Simulation summary

Pb2ScNaO6 (R3, rhombohedral) | vdW-DF-C09 | electron effective mass 0.41 m0
C5H3I2N (Fmm2, orthorhombic) | DFT (LDA) | bulk modulus B 17 GPa